* G-phase Nb6Co16Ge7: DFT-r2SCAN net magnetization 0.0 Bohr magnetons per atom
* CoNi2 (space group C2/m): DFT-r2SCAN net magnetization 1.1 Bohr magnetons per atom
* Rb2CrCl4 (space group Cmce): r2SCAN+U+rVV10 net magnetization 0.6 Bohr magnetons per atom
* Ba3TiIr2O9 (space group P63/mmc): DFT-r2SCAN net magnetization 0.1 Bohr magnetons per atom
* GdY3S6 (space group P2_1/m): DFT-r2SCAN net magnetization 0.7 Bohr magnetons per atom
* Na4CuMo3O12 (space group P-1): r2SCAN+U net magnetization 0.0 Bohr magnetons per atom
* Ni15ZnSn4 (space group P4/mmm): DFT-r2SCAN net magnetization 0.1 Bohr magnetons per atom
* CaYNi4 (space group F-43m): DFT-r2SCAN net magnetization 0.1 Bohr magnetons per atom
* Y6Pd2Si (space group P-62m): DFT-r2SCAN net magnetization 0.0 Bohr magnetons per atom
* FeAl2Br8 (space group C2/m): r2SCAN+U+rVV10 net magnetization 0.0 Bohr magnetons per atom
* VPd3 (space group Pmmn): DFT-r2SCAN net magnetization 0.0 Bohr magnetons per atom
* Zr4Co3Ir (space group Pmmm): DFT-r2SCAN net magnetization 0.5 Bohr magnetons per atom
* Ce2NiPuS5 (space group Cmc2_1): DFT-r2SCAN net magnetization 0.7 Bohr magnetons per atom
* CsKFe2Cl8 (space group C2/m): r2SCAN+U+rVV10 net magnetization 0.0 Bohr magnetons per atom
* MnBrCl (space group C2/m): r2SCAN+U+rVV10 net magnetization 0.0 Bohr magnetons per atom
* Ta2NbV (space group P4/mmm): DFT-r2SCAN net magnetization 0.0 Bohr magnetons per atom
* MnPtCu14 (space group Amm2): DFT-r2SCAN net magnetization 0.0 Bohr magnetons per atom
* A-site-ordered perovskite YCu3Mn4O12 (space group Im-3): r2SCAN+U net magnetization 0.5 Bohr magnetons per atom; vs experiment: saturation moment per atom = 0.47 μB (distorted perovskite, NaMn7O12 type, 4.2 K, magnetisation isotherms)
* CaScGe2 (space group Amm2): DFT-r2SCAN net magnetization 0.0 Bohr magnetons per atom
* Ba2Cu2Te4O11Br2 (space group P-1): r2SCAN+U net magnetization 0.0 Bohr magnetons per atom
* Tl4AgNp3S8 (space group R-3m): r2SCAN+rVV10 net magnetization 0.6 Bohr magnetons per atom
* In2TaBr6 (space group P-1): r2SCAN+rVV10 net magnetization 0.0 Bohr magnetons per atom
* RbPuRuO6 (space group Imma): r2SCAN+U net magnetization 0.2 Bohr magnetons per atom
* LaRh3Cu2 (space group P6/mmm): DFT-r2SCAN net magnetization 0.0 Bohr magnetons per atom